PBEsol on HSE06 geometries run on diamond-cubic Ge (space group Fd-3m), S on Ge's site next to interstitial O, at the measured lattice, charge +1, spin 1/2, about C1 symmetry, nucleus: Ge with 4 Ge at 2.44 to 2.45 Å, 3.92 Å from the atom with the most spin (remark: the isotropic part lacks core polarization) finished: isotropic ⁷³Ge hyperfine coupling a = -21.4 MHz, axial ⁷³Ge hyperfine coupling b (A∥ = a + 2b) = -1.05 MHz
rev-vdW-DF2 run on the reaction SiH3Cl* → SiH2Cl* + H* on Si-terminated tetragonal MoSi2(112) precovered with 19.4 Mo per nm², 1.24 nm² cell (remark: this method missed its lab check on clean surfaces' barriers; an adsorbed state may be short-lived; it may split as it lands; the path may rise further; only an estimate, as no saddle converged) finished: activation barrier from the adsorbed reactant = 0.24 eV
r²SCAN run on amorphous In-Ga-Zn-O (In:Ga:Zn = 3:2:1), Zn atom (bonded to 3 O; to 4 O without the defect; 1.86 Å from the defect) at an O vacancy (charge 0; the missing O was bonded to 1 In, 1 Ga and 2 Zn; nearest metals In at 1.7 Å, Zn at 1.9 Å, Zn at 2.2 Å, Ga at 2.6 Å and In at 3.6 Å) (remark: not checked against measurements; a learned potential made the glass; includes a lasting rearrangement of the glass; with the core hole its sign may differ) finished: initial-state Zn 1s binding-energy shift (relative to its element's mean in the defect-free film) = 0.66 eV, initial-state Zn 1s binding-energy shift (relative to the same atom without the defect) = 0.54 eV
HSE run on c-BN, oxygen–vacancy complex (O(N)–V(B)), charge 0, spin 1, about C3v symmetry, nucleus: B with 4 N at 1.52 to 1.58 Å, 1.52 Å from the atom with the most spin, mean of 6 alike finished: quadrupole coupling eQVzz/h of ¹¹B = -0.43 MHz, field-gradient asymmetry η = 0.52, net spin on the atom (in its Voronoi cell) = -0.003 electrons, net s spin on the atom (in its PAW sphere) = -0.003 electrons, net p spin on the atom (in its PAW sphere) = -0.008 electrons
r²SCAN run on Ni-for-Al substitution at the coincidence-site-lattice interface of θ-CuAl₂(001) (Al-terminated) and α-quartz SiO₂(0001) (O-terminated), substituting for Al 3.0 Å from the interface plane, one solute atom per 1.08 nm², matched at 3:5 surface cells, rotated by 15°, SiO₂ strained by 3.5% and -0.4% (remark: not checked against measurements; an idealized interface, with no sites tried inside the SiO2; the partner has distorted; may depend strongly on the coverage; the solute relaxes over 1 Å off that site) finished: segregation energy from a substitutional site in bulk CuAl2 (negative if bound) = -0.34 eV
transition-state theory on r2SCAN+rVV10 run on a single Re adatom on Ir(100) (remark: this method missed its lab check on barriers; the prefactor is assumed, and may be tenfold off) finished: rate per path of exchange with a surface atom (25 °C) = 0.16 s⁻¹, rate per path of exchange with a surface atom (100 °C) = 72 s⁻¹, rate per path of exchange with a surface atom (250 °C) = 78000 s⁻¹, rate per path of exchange with a surface atom (400 °C) = 3.8e+06 s⁻¹
r²SCAN run on amorphous In-Ga oxide (In:Ga = 1:5), Ga atom (bonded to 5 O at 1.86 to 1.98 Å) (the lower in coupling of 2 such), defect-free, quenched sample 7 (remark: such values missed their lab check; a learned potential made the glass) finished: quadrupole coupling C_Q of ⁷¹Ga = -16.2 MHz, field-gradient asymmetry η = 0.54
LAK on r2SCAN geometries run on amorphous In-Ga-Zn-O (In:Ga:Zn = 5:1:3), O atom (bonded to 2 In and 2 Zn; 3.41 Å from the defect) at an O vacancy holding one H (charge -1; as H on metal; the missing O was bonded to 2 In and 2 Zn; nearest metals In at 1.6 Å, In at 2.0 Å, Zn at 2.1 Å, Zn at 3.2 Å and Zn at 3.5 Å) (remark: such values missed their lab check; a learned potential made the glass; metals trap two of the electrons, and in HSE06 such forms are almost never as stable as charge +1) finished: quadrupole coupling C_Q of ¹⁷O = 2.60 MHz
rev-vdW-DF2 run on H₂ on hydrogen-covered, Al-terminated θ-CuAl₂(001) (H coverage 21.9 nm⁻²), 1.46 nm² of surface per periodic cell (remark: a stray imaginary mode, so a lower structure may lie near) finished: H-H bond length within the adsorbate = 0.75 Å
PBE0-D3(BJ)//ωB97X-D3(BJ) run on gas-phase reaction of CpRu(CO)2Et with SiH(CH₃)₃ to give CpRu(CO)2H and Si(CH₂CH₃)(CH₃)₃ (remark: not checked against measurements; part of the path wasn't followed, so the barrier may be higher) finished: activation enthalpy at 298 K (from separated reactants, singlet path) = 177.3 kJ/mol
r²SCAN run on amorphous In-Zn oxide (In:Zn = 5:1), O atom (bonded to 3 In and 1 Zn; 3.46 Å from the defect) at an O vacancy holding one H (charge +1; as H on metal; the missing O was bonded to 4 In; nearest metals In at 2.0 Å, In at 2.3 Å, In at 2.5 Å, In at 2.9 Å and Zn at 3.4 Å) (remark: such values missed their lab check; a learned potential made the glass) finished: quadrupole coupling C_Q of ¹⁷O = 2.63 MHz, field-gradient asymmetry η = 0.54
rev-vdW-DF2 on r2SCAN+rVV10 geometries run on amorphous-phase GeSe, reaction Ge-Ge + H2S → Ge-SH + H-Ge of one molecule with one Ge-Ge bond, one scissile bond of 2.59 Å chosen for a low-energy transition state, 3 Se and 1 Ge around the attacked Ge, 2 Se and 2 Ge around the leaving Ge at 95°, 100° and 168° to the scissile bond (remark: the same calculation in r2SCAN+rVV10 missed its lab check on reaction energies; a learned potential made the glass; other bonds change too) finished: reaction energy (from the free gas and the empty glass, negative if favourable) = 0.53 eV
r2SCAN+rVV10 run on a single In adatom on bare β-Mo2N(001) (remark: this method missed its lab check on barriers; the slab's magnetism may be an artefact) finished: hopping diffusion barrier in the easiest direction = 0.580 eV
r²SCAN run on amorphous Ga-Zn oxide (Ga:Zn = 1:2), O atom (bonded to 4 Zn; 2.71 Å from the defect) at an O vacancy (charge 0; the missing O was bonded to 4 Zn; nearest metals Zn at 1.4 Å, Zn at 1.4 Å, Zn at 1.7 Å, Zn at 3.1 Å and Zn at 3.4 Å) (remark: such values missed their lab check; a learned potential made the glass) finished: quadrupole coupling C_Q of ¹⁷O = -2.01 MHz, field-gradient asymmetry η = 0.50
PBEsol on HSE06 geometries run on GaN, cadmium–fluorine complex (Cd(Ga)–F(N)), charge 0, spin 1/2, about C1 symmetry, nucleus: F with 2 Ga at 1.96 Å and 1 Cd at 2.36 Å, part of the defect, 2.48 Å from the atom with the most spin (remark: this charge is never the stable one) finished: net spin on the atom (in its Voronoi cell) = 0.114 electrons
RPBE//r2SCAN+rVV10 run on Si(001)-(2×1) with all other surface sites capped by H, reaction Si3H8(g) → Si3H7* + H* (dissociative adsorption) at neighbouring atoms of two dimers in one row (bare Si and bare Si), cell cross-section 2.36 nm² parallel to the surface (remark: r2SCAN+rVV10 missed its lab check on barriers) finished: activation barrier (from the adsorbed state) = -0.10 eV, transition-state energy (relative to the separated reactants) = 0.18 eV, reverse barrier = 2.12 eV, overall barrier (largest rise from any state to a later one) = 0.28 eV
r²SCAN run on normal spinel MgAl₂O₄, aluminum-site iridium (Ir(Al)) (remark: this charge state isn't settled) finished: distance from the Ir atom to its nearest neighbour, O (charge -1) = 2.10 Å, displacement of the Ir atom from the lattice site (charge -1) = 0.00 Å, distance from the Ir atom to its nearest neighbour, O (charge -2) = 2.11 Å, displacement of the Ir atom from the lattice site (charge -2) = 0.04 Å
RPBE on rescaled r2SCAN geometries run on Pt₂Si (space group I4/mmm, #139), free-standing 0.61 nm thick (112) film, 3-layer slab at 300 K, current in the [111̄] direction (remark: not checked against measurements) finished: ballistic conductance per width (Fermi level shifted by -0.2 eV) = 4.90 G₀/nm, ballistic conductance per width (Fermi level shifted by -0.1 eV) = 5.13 G₀/nm, ballistic conductance per width (Fermi level shifted by +0.1 eV) = 6.14 G₀/nm, ballistic conductance per width (Fermi level shifted by +0.2 eV) = 6.64 G₀/nm
HSE run on sphalerite (ZnS), zinc-site chromium (Cr(Zn)), net magnetization 3 μB (q = +1), 4 μB (q = 0) (remark: such values missed their lab check) finished: relaxation energy (charge +1, from the geometry of charge 0) = 0.46 eV, Huang Rhys factor (charge +1, from the geometry of charge 0) = 19, effective phonon energy (charge +1, along the +1/0 configuration coordinate) = 22 meV, relaxation energy (charge 0, from the geometry of charge +1) = 0.47 eV, Huang Rhys factor (charge 0, from the geometry of charge +1) = 19, effective phonon energy (charge 0, along the +1/0 configuration coordinate) = 22 meV
optB86b-vdW on r2SCAN geometries run on TiAl₃ (space group I4/mmm, #139), dissolved V, chemical potentials bounded by the elemental phases or spontaneous vacancy formation, competing compounds not considered (remark: the same calculation in r2SCAN missed its lab check; this route is in doubt) finished: equilibrium activation energy of diffusion by Al vacancies, from its most stable site (Ti-rich) = 2.82 eV, equilibrium activation energy of diffusion by Al vacancies, from its most stable site (Al-rich) = 5.28 eV
DD-RSH-CAM + a hydrogenic model with r2SCAN's band mass run on BiSbTe₃ (space group P2/m, #10), tellurium-site nitrogen (N(Te)), ordered alloy, Wyckoff 2n, coordinated by 1 Sb and 2 Bi at an average distance of 3.04 Å (remark: an unsure finite-size correction; spin-orbit coupling matters here, and is left out; this method missed its lab check) finished: transition level above valence band (0/-1) = 0.00 eV, transition level below conduction band (0/-1) = 0.47 eV
r2SCAN+rVV10 run on strontium-doped Hf₀.₅Zr₀.₅O₂ in the polar Pca2_1 phase, Sr on 3.12% of cation sites with compensating V_O on 1.56% of O sites, ε = +2% (biaxial), (001) film, Zr₁₆Hf₁₅SrO₆₃ SQS supercell, uniform P reversal along the tetragonal-mediated path (remark: not checked against measurements; the band's highest image may be no saddle; the tetragonal structure is no minimum here, so the path may pass by others) finished: switching barrier = 52.5 meV per formula unit
rev-vdW-DF2 run on WOCl₄* → WCl₄* + O* on Si-terminated tetragonal WSi₂(112) with 14.5 preadsorbed Si atoms/nm², 1.24 nm² of surface per periodic cell (remark: this method missed its lab check on clean surfaces' barriers; the barrier may be too high, as the path starts above the reactants' lowest state; the saddle has no imaginary mode on a rigid slab; the search may have missed a lower arrangement of the layer; the clean surface was searched harder than the layer; further bonds break past the saddle) finished: energy of the transition state less that on the clean surface, both relative to the gas = -0.10 eV
B3LYP-D4/C-PCM run on first activated complex in the rupture of the Si-O bond of the SiO₂ model cluster Si(OSiH₃)F₂-OSiH₃ by the F⁻ anion in aqueous medium, 6 further explicit waters, etchant at 1 mol/L, associative path; at this point: Si-F forms finished: Si-O distance (bond to the leaving group) = 1.610 Å, magnitude of the imaginary frequency = 143 cm-1, Si-F distance (forming bond) = 2.352 Å, angle between the forming bond and the bond to the leaving group = 81 degrees
rev-vdW-DF2 run on clean Ru(0001), band of the rock of CH3 bonded to N (the 2nd highest in wavenumber of 3 such; one mode per cell) at the reacting site before the step NMe2* → MeN=CH2* + H* (earlier: NMe2 is adsorbed alone), cell covering 1.0 square nanometres (remark: not checked against measurements) finished: infrared intensity (per cell, field normal to the surface) = 0.0 km/mol
HSE06+rVV10 on r2SCAN+rVV10 geometries run on single In atom on free-standing 1L 1H-MoS₂ with one S vacancy in the upper face at ε = +6% (biaxial tension), as adsorbed, incident from above, supercell with 80 atoms in the sheet finished: highest filled level relative to the vacuum (on the atom's side) = -5.89 eV, lowest empty level relative to the vacuum (on the atom's side) = -5.00 eV
r2SCAN on r2SCAN+rVV10 geometries run on β-phase Ga₂O₃ (010) facet with a hydroxyl layer of 5.8 terminally bound and 5.8 bridge-bonded OH per nm², C atom (in C9H21O3Ti; bonded to H, O and 2 C; C-O 1.44 Å, C-C 1.51 to 1.52 Å; one of 2 alike) of the adsorbed product of the step O-H* + Ti(OiPr)4 → O-Ti(OiPr)3* + iPrOH, 0.73 nm⁻² coverage (remark: the product may have lower forms) finished: Bader charge of C (ground state) = 0.50 e, Bader charge of C (with the core hole, counting its charge) = -0.58 e, adsorbate's gain of Bader electrons with the core hole (which overstates the charge transfer) = 0.16, range of the initial-state C 1s shifts over the like atoms (highest less lowest) = 0.28 eV
HSE run on quartz (SiO₂) (space group P3₂21, #154), hafnium–magnesium complex (Hf(Si)–Mg(Si)), charge -1, spin 1/2, about C1 symmetry, nucleus: O with 1 Hf at 2.01 Å and 1 Mg at 2.03 Å, with the most spin (remark: HSE06, which gave the structure, may spread the hole too far) finished: isotropic ¹⁷O hyperfine coupling a = -43.1 MHz, axial ¹⁷O hyperfine coupling b (A∥ = a + 2b) = -116 MHz, quadrupole coupling eQVzz/h of ¹⁷O = -14.3 MHz, field-gradient asymmetry η = 0.05, net spin on the atom (in its Voronoi cell) = 0.794 electrons, net s spin on the atom (in its PAW sphere) = 0.011 electrons
PBEsol on HSE06 geometries run on Si₃N₄ on the polar planes of GaN, N vacancy (charge -1; 6.0 Å into the GaN from the interface at the N face (000-1) of GaN; nearest its centre are Ga at 1.8 Å, Ga at 1.8 Å and Ga at 1.8 Å) in a stack (remark: atoms' shifts narrowly missed their lab check; one small model of the interface) finished: initial-state N 1s binding-energy shift caused by the defect (one atom 3.3 Å from the defect's centre, the lower in value of 2 sorts there) = -0.68 eV, initial-state N 1s binding-energy shift caused by the defect (mean over 3 atoms 3.3 Å from the defect's centre, the higher in value of 2 sorts there) = -0.51 eV
r2SCAN with half a core hole run on amorphous In-Ga-Zn-O (In:Ga:Zn = 2:1:2), O atom (neighbours Zn at 1.91 Å (which has 4 O), Zn at 1.91 Å (4 O), In at 2.07 Å (6 O)), non-defective cell, melt-quench realization 7, spectrum broadened by 1 eV, photon energies calibrated using the experimental ZnO peak (remark: such values missed their lab check; a learned potential made the glass) finished: onset of the O K-edge absorption (where the cross-section reaches 0.25 Mb) = 531.23 eV, centroid of the O K-edge absorption (over 528 to 548 eV) = 538.47 eV, peak energy of the O K-edge absorption (1st of 3 peaks) = 535.1 eV, peak energy of the O K-edge absorption (2nd of 3 peaks) = 538.1 eV, peak energy of the O K-edge absorption (3rd of 3 peaks) = 546.1 eV
DFT-LDA run on HfO₂ in the monoclinic P21/c phase, V substituting on 12.5% of cation sites and N on 6.25% of anion sites, zero external stress, random alloy modelled by one Hf₂₈V₄O₆₀N₄ SQS (remark: not checked against measurements) finished: mean optical permittivity = 5.56
r²SCAN run on amorphous In-Ga-Zn-O (In:Ga:Zn = 1:2:1), Ga atom (bonded to 4 O; 3.62 Å from the defect) at an O vacancy holding two H (charge 0; as two H on metals; the missing O was bonded to 1 In, 1 Ga and 1 Zn; nearest metals Zn at 1.8 Å, Ga at 2.1 Å, In at 2.6 Å, Ga at 3.1 Å and Ga at 3.2 Å) (remark: not checked against measurements; a learned potential made the glass; with the core hole its sign may differ) finished: initial-state Ga 1s binding-energy shift (relative to its element's mean in the defect-free film) = -0.28 eV, initial-state Ga 1s binding-energy shift (relative to the same atom without the defect) = -0.13 eV